Computed values

[transition-state theory on ωB97M-V//r2SCAN+rVV10] amorphous SiO2 with 4.1 OH/nm², reaction O-[C5H13O2Si]* + Hf(OtBu)4 → O-Hf(OtBu)3* + [C5H13O2Si]OtBu (Hf(OtBu)4 = tetrakis(tert-butoxo)hafnium) at a full inhibitor layer of trimethoxy(propyl)silane (bound by Si(nPr)(OMe)3 + H* → SiC5H13O2* + CH4O; 2.8 per nm²), lateral cell area 1.45 nm², under 10 Pa of gas (remark: not checked against measurements; from a constrained structure, not a true saddle; one patch of a glass that a learned potential made; the slab has a lower form; with estimated vibrations): log10(k/s⁻¹) from the adsorbed state at 250 °C = -37.5